Within ωB97X-D3(BJ), gaseous i-Si4H10⁻ (doublet, anion of: isotetrasilane) is found to have a largest Si-Si-Si angle (at the central atom) of 152 degrees.